Computed values

compound & symmetry & case & method & remark & result \\
\hline
TiN & Fm-3m & free-standing 0.63 nm diameter [111] nanowire, 24 atoms per repeat, as Ti12N12 & RPBE on rescaled r²SCAN geometries & - & lowest signed atom-resolved magnetic moment (positive along the largest moment) -0.22 μ_B; Σμ_i over all atoms in the 24-atom cell 0.48 μ_B \\
vanadium disilicide (VSi2) & P6_222, no. 180 & isolated [2-1-10] nanowire with a diameter of 0.65 nm, made, modeled as a periodic V4Si8 cell of 12 atoms & DFT (r2SCAN) & partly reconstructed from the ideal cut; magnetic here, unlike the bulk, perhaps spuriously; functionals differ widely on its moments; another spin state competes & lowest signed atom-resolved magnetic moment (positive along the largest moment) -0.81 μ_B; Σμ_i over all atoms in the 12-atom cell 2.92 μ_B \\